Calculated properties

Calculations on the complex formed by a C-for-O substitution and a La-for-Zr substitution (C_{O}–La_{Zr}) in hafnium zirconate (HfZrO₄) (space group Pc) (polar orthorhombic phase, Hf and Zr in alternate (001) planes, charge 0, spin 1/2, on the O site with 1 Hf and 2 Zr at a mean 2.11 Å, about C1 symmetry, nucleus: Hf with 6 O at 1.99 to 2.28 Å and 1 C at 2.16 Å, 2.16 Å from the atom with the most spin) with PBEsol on HSE06 geometries (remark: the isotropic part lacks core polarization) yield an isotropic component of the ¹⁷⁷Hf hyperfine tensor of -11.8 MHz and a dipolar ¹⁷⁷Hf hyperfine coupling constant T (A∥ = a_iso + 2T) of 0.45 MHz.
Calculations on C on O's site next to Sc on Hf's site in monoclinic HfO2 (space group P21/c) (charge 0, spin 1/2, on the O site with 3 Hf at a mean 2.08 Å, about C1 symmetry, nucleus: Hf with 7 O at 2.03 to 2.23 Å, 3.13 Å from the atom with the most spin) with PBEsol on HSE06 geometries (remark: the isotropic part lacks core polarization) yield an isotropic component of the ¹⁷⁷Hf hyperfine tensor of 27.6 MHz and a dipolar ¹⁷⁷Hf hyperfine coupling constant T (A∥ = a_iso + 2T) of 1.80 MHz.
Calculations on the complex formed by a Ca-for-Al substitution and a Hf-for-Al substitution (Ca_{Al}–Hf_{Al}) in alpha-aluminum(III) oxide (space group R-3c) (charge +1, spin 1/2, about C1 symmetry, nucleus: Hf with 6 O at 2.00 to 2.07 Å, part of the defect, 5.35 Å from the atom with the most spin) with DFT-HSE06 (remark: the isotropic part lacks core polarization) yield an isotropic component of the ¹⁷⁷Hf hyperfine tensor of -0.17 MHz and a dipolar ¹⁷⁷Hf hyperfine coupling constant T (A∥ = a_iso + 2T) of 0.03 MHz.
With DD-PBE0 on HSE06 geometries, we obtain for an Y-for-Hf substitution (Y_{Hf}) in hafnon (hafnium(IV) silicate) (charge 0, spin 1/2, about C1 symmetry, nucleus: Hf with 8 O at 2.04 to 2.29 Å, 2.11 Å from the atom with the most spin) (remark: the defect's images may have set the spin's place; the isotropic part lacks core polarization) an isotropic component of the ¹⁷⁷Hf hyperfine tensor of -18.6 MHz and a dipolar ¹⁷⁷Hf hyperfine coupling constant T (A∥ = a_iso + 2T) of -0.68 MHz.